Computed values

According to r²SCAN, a Si dangling bond (Si₂Ge back-bonds) near the interface of HfO2/SiO2 with Si0.75Ge0.25(001) strained to the Si lattice (0.4 Å into the Si0.75Ge0.25 from interface 1, the upper (001) face of Si0.75Ge0.25 against SiO2, total charge 0, reaction: Si-H + H2O → Si-OH + H2) (remark: one path at one site in one model; more than one step, with one saddle converged; not checked against measurements) has an E_a,fwd of 2.95 eV.

According to rev-vdW-DF2, the reaction Cu(dmap)2* + H* → Cu(dmap)* + Hdmap* on Al-terminated θ-CuAl2(001) (Hdmap: 1-dimethylamino-2-propanol, dmap: 1-dimethylamino-2-propoxide) has a breaking Cu-O bond distance at the TS of 2.75 Å, a magnitude of the TS imaginary frequency with the slab atoms held fixed of 1240 cm-1, a transition-state net Bader charge of the adsorbate of -1.95 e and a ZPE correction to E_a,fwd of -0.04 eV.

At the GGA-PBEsol level, the band of the umbrella of CH3 bonded to N (one mode per cell) at the reacting site after the step Ge-H* + Hf(NEtMe)4 → Ge-NEtMe* + HfH(NEtMe)3 on Ge(100)-(2×1), with one H on each dimer atom (1.3 nm² cell) (remark: not checked against measurements; the product may have lower forms; rough, from few k-points) shows a sum of the two in-plane components of the infrared intensity per cell of 11 km/mol.

At the HSE06 ΔSCF on r²SCAN+rVV10 geometries level, a C atom (in C11H24HfN3; bonded to 3 H and N; C-N 1.46 Å; one of 4 alike) of reacted HfCp(NMe2)3 (turned into C11H24HfN3 (with H from the slab, on Hf and O)) on hydroxylated monoclinic HfO2(001), with 7.6 bridging OH per nm² (coverage 0.95 per nm²) (remark: its lab check passed, but had no case like this; other products may be lower) shows a binding energy E_b of the carbon 1s level with respect to the vacuum level of the surface without adsorbates (calibrated to one measured line) of 291.07 eV.

According to LDA on PBEsol geometries, amorphous Ta48C12N40 (melt-quenched) (remark: some light atoms bonded to each other; a learned potential made the glass) has a total DOS per atom at the Fermi energy of 0.32 states/(eV atom).

According to HSE, V(Sc)-mediated Al(Sc) diffusion in cubic Sc2O3 (path: the lowest for long-range travel, charge -3) (remark: a rival form or path lies close; the pair may not be bound; not checked against measurements) has a lowest eigenvalue of the saddle-point elastic dipole tensor relative to the orientation-averaged ground state (positive for lattice expansion) of -8.5 eV, a middle principal value of the elastic dipole difference between the transition state and the orientational average of the ground state, positive for expansion of 0.8 eV and a maximum eigenvalue of the elastic dipole difference P_saddle − ⟨P_gs⟩, with ⟨ ⟩ the average over orientations (positive = expansive) of 9.1 eV.

According to r²SCAN, an O atom (bonded to 2 In and 2 Zn; 2.86 Å from the defect) at interstitial H (charge +1; as a hydroxyl; nearest metals In at 2.6 Å, Zn at 2.6 Å, In at 2.7 Å, In at 2.7 Å and In at 3.0 Å) in amorphous In-Zn-O with In:Zn = 2:1 (remark: such values missed their lab check; a learned potential made the glass; includes a lasting rearrangement of the glass) has a NQCC C_Q for ¹⁷O of 1.92 MHz and an electric-field-gradient (EFG) asymmetry η of 0.56.

At the LAK on r²SCAN geometries level, an O atom (bonded to 3 In and 1 Zn; 3.69 Å from the defect) at interstitial H (charge +1; as a hydroxyl; nearest metals In at 2.6 Å, In at 2.7 Å, Ga at 2.7 Å, In at 2.8 Å and In at 3.0 Å) in In-Ga-Zn oxide (amorphous, 2:1:2 metal atomic ratio) (remark: such values missed their lab check; a learned potential made the glass) shows a NQCC C_Q for ¹⁷O of -3.23 MHz.

According to r²SCAN+rVV10, the etch step *OH + *OH → *O + H2O(g) (H2O forming from OH and a neighbouring OH; once the site has reacted with 2 HCl) on bare (010) surface of β-Ga2O3 (A_cell = 1.37 nm²) (remark: the surface is metastable, as it has a lower form) has a vacuum-aligned highest occupied level of the product slab, free of gaseous products of -6.39 eV, a vacuum-referenced energy of the slab's lowest unoccupied state after reaction and desorption of any volatile product of -4.53 eV and a dipole moment change Δμ_z per cell (z pointing out of the surface, after minus before the step, any volatile product removed) of -0.13 e Å.

At the transition-state theory with Eckart tunneling on ωB97M-V//ωB97X-D3(BJ) level, the gas-phase ligand exchange TiBr4 + TiCl4 → TiBr3Cl + TiBrCl3 (remark: not checked against measurements) shows a log10 of the high-pressure-limit rate constant (cm³ molecule⁻¹ s⁻¹) at 100 °C of -17.2, a log10 of the high-pressure-limit rate constant (cm³ molecule⁻¹ s⁻¹) at 200 °C of -16.7, a log10 of the high-pressure-limit rate constant (cm³ molecule⁻¹ s⁻¹) at 300 °C of -16.4 and a log10 of the high-pressure-limit rate constant (cm³ molecule⁻¹ s⁻¹) at 400 °C of -16.2.

According to HSE, an In substitutional on Sn in rutile SnO2 [P42/mnm] (charge +1, spin 1, about C2v symmetry, nucleus: Sn with 6 O at 2.01 to 2.18 Å, 2.18 Å from the atom with the most spin, mean of 2 alike) has a spin-up minus spin-down electron count in the atom's Voronoi cell of -0.006 electrons, a s contribution to the site's PAW-sphere spin magnetisation of -0.003 electrons, an atomic p spin population ρ_p (PAW sphere) of -0.006 electrons, an atomic d spin population ρ_d (PAW sphere) of -0.003 electrons and a f-projected spin magnetization within the atom's PAW sphere of 0.001 electrons.

At the r²SCAN+rVV10 level, the band of the C-H stretch of CH3 bonded to N (the lower in wavenumber of 2 such; one mode per cell) at the reacting site after the step SiMe3(NMe2) → SiMe3* + NMe2* on bare (0001) surface of β-Si3N4 (1.5 nm² per periodic cell) (remark: such values missed their lab check in r2SCAN+rVV10; the product may have lower forms) shows a harm. freq. of 2952 cm-1, an anharmonic wavenumber estimated from a Morse potential of 2815 cm-1 and a harmonic frequency with H replaced by D of 2127 cm-1.

According to rev-vdW-DF2, the reaction CO* → C* + O* on Al-terminated RuAl(100) precovered with 11.2 CO per nm² (slab cell with a surface area of 1.07 nm²) (remark: this method missed its lab check on clean surfaces' barriers; the surface itself rearranges) has an activation barrier relative to the adsorbed reactant of 2.01 eV and a transition-state energy relative to the gas-phase reactant of 1.94 eV.

According to rev-vdW-DF2//r²SCAN+rVV10, the reaction O-H* + Pt(MeCp)Me3 → O-Pt(MeCp)Me2* + CH4 (first ligand exchange) on hydroxylated α-Al2O3(0001), with 15.3 bridging OH per nm² (1.37 nm² cell) (remark: r2SCAN+rVV10 missed its lab check on barriers) has a reaction barrier with respect to the adsorbed initial state of 2.11 eV, a ΔE_TS (vs. separated reactants) of 1.43 eV, a backward activation energy from the adsorbed product complex of 1.85 eV and an effective activation barrier E_eff (maximum height of any state above any preceding state, desorption included) of 2.11 eV.

At the r²SCAN level, Ag in an interstitial position in ZrSiO4 [I41/amd] shows a nearest-neighbour Ag–O distance, charge state +3 of 1.95 Å, a nearest-neighbour Ag–O distance, charge state +2 of 2.03 Å, a nearest-neighbour Ag–O distance, charge state +1 of 2.14 Å and a nearest-neighbour Ag–O distance, charge state -1 of 2.26 Å.

At the PBEsol ΔSCF on r²SCAN geometries level, Al on La's site next to F on O's site in hexagonal La2O3 [P-3m1] (charge +1, on the O site with 6 La at 2.73 Å, atom: O with 1 Al at 1.80 Å and 3 La at 2.53 to 2.69 Å, 1.8 Å from the defect) (remark: such values missed their lab check) shows an O 1s XPS chemical shift vs. the equivalent site in the defect-free crystal of 0.43 eV and an O 1s core-level shift with respect to the site-averaged pristine bulk value of 0.56 eV.

At the r²SCAN+rVV10 level, anatase TiO2 with 2 In for Ti and 1 Mo for Ti in 16 formula units (lowest arrangement found, stress-free, space group C2) (remark: not checked against measurements) shows an average Ti bond length of 1.948 Å, a Ti effective coordination number of 5.9, an average In bond length of 2.107 Å, an In effective coordination number of 5.9, an average Mo bond length of 1.884 Å and a Mo effective coordination number of 5.5.

At the HSE level, the vacancy–B complex (V(Ge)–B(Ge)) in zinc-blende SiGe [F-43m] (ordered-alloy cell, N↑ − N↓ equivalent to 1 μB with defect charge 0 and 0 μB with defect charge -1) (remark: the same atoms are lower as another defect; the spin is unsure) shows a transition level ε(0/1-) measured from the VBM of 0.40 eV and a transition level ε(0/1-) measured down from the CBM of 0.69 eV.

According to BEEF-vdW on rev-vdW-DF2 geometries, an ordered monolayer of the thiol C6H5F9S (R-SH → RS* + ½ H2, R = 1H,1H,2H,2H-perfluorohexyl) on (111) face of bare gold (remark: not checked against measurements; without the metal adatoms that real thiolates bind; without the herringbone reconstruction; a small difference, which magnifies errors) has a grafting energy per additional molecule between grafting densities of 2.29 and 2.75 nm⁻² (negative = favourable) of -0.4 eV and a grafting energy per additional molecule between grafting densities of 2.75 and 3.43 nm⁻² (negative = favourable) of -0.9 eV.

According to r²SCAN+rVV10, the reaction Co(acac)* + F* + Sn(acac)2(g) → Co(acac)2* + SnF(acac)(g) at a top Co atom (originally bonded to 5 F) on CoF2(110) facet (1.25 nm² slab cell) (remark: not checked against measurements; crowded by its periodic images) has a ΔE_rxn for the ligand-uptake step of 0.07 eV.

According to B3LYP-D4/C-PCM, intermediate IM2 in the Sn-O bond-breaking reaction of HF2⁻(aq) with the SnO2 model cluster Sn(OH)3-OSn(OH)3 (4 further explicit waters, etchant at 1 mol/L, a path on which the metal first binds the new group; at this point: with the bond whole and a new group other than water on the metal) has a length of the Sn–O bond to the leaving group of 2.149 Å.

At the r²SCAN level, P42/nmc tetragonal ZrO2, Ga on 6.25% of cation sites, compensating O vacancies on 1.56% of O sites (coherent with the (001) plane of the polar phase at +1% biaxial strain, in its own most stable orientation, one SQS supercell (Zr30Ga2O63)) (remark: the same calculation in r2SCAN+rVV10 missed its lab check; the tetragonal cell has distorted in this method) shows an energy difference from the polar Pca2_1 film, E − E_film(Pca2_1) of -21.5 meV per formula unit.

At the rev-vdW-DF2 level, the splitting of surface-bound SiH4 into adsorbed SiH3 and one hydrogen adatom on the silicon-terminated (10-12) face of TaSi2 precovered with 19.6 fluorine atoms per square nanometer (slab cell with a surface area of 1.53 nm²) (remark: this method missed its lab check on clean surfaces' barriers; the layer has a lower arrangement that the search missed; the surface itself rearranges; may include a further rebuilding of the surface; only an estimate, as no saddle converged; a reactant or product has no intact minimum; it binds differently on the clean surface) shows a coverage-induced shift of the transition-state energy from its clean-surface value, both relative to the gas phase of 2.99 eV.

According to rev-vdW-DF2, CH3CH2OH(ads) → CH2CH2OH(ads) + H(ads) on Ir(111) at a CH2CHCH2 precoverage of 2.9 nm⁻² (slab cell with a surface area of 1.03 nm²) (remark: this method missed its lab check on clean surfaces' barriers; any barrier to entering the layer is left out) has a transition-state energy relative to the gas-phase reactant of 0.27 eV.